Calculated properties

Formula	Symmetry	Method	Result
HfZrRuNi	P4mm	SevenNet-l3i5 (machine-learned potential)	arithmetic mean of the Voigt and Reuss shear moduli 30.87 GPa; modulus of elasticity (Hill average) 87.34 GPa; second-order elastic constant C11 214.2 GPa; second-order elastic constant C12 146.3 GPa; second-order elastic constant C13 149.2 GPa; second-order elastic constant C33 217.0 GPa
CuInSn	P4mm	PET-OMAD-S (machine-learned potential)	arithmetic mean of the Voigt and Reuss shear moduli 4.78 GPa; modulus of elasticity (Hill average) 13.94 GPa; second-order elastic constant C11 69.65 GPa; second-order elastic constant C12 48.77 GPa; second-order elastic constant C13 52.39 GPa; second-order elastic constant C33 65.02 GPa
C4F4S3	P-1	rVV10	arithmetic mean of the Voigt and Reuss shear moduli 4.20 GPa; modulus of elasticity (Hill average) 11.28 GPa; Poisson's ratio νH in the Hill approximation 0.343
ZrPo	P63/mmc	DFT-PBEsol	arithmetic mean of the Voigt and Reuss shear moduli 51.62 GPa; modulus of elasticity (Hill average) 129.2 GPa; second-order elastic constant C11 133.9 GPa; second-order elastic constant C12 42.93 GPa; second-order elastic constant C13 69.37 GPa; second-order elastic constant C33 160.9 GPa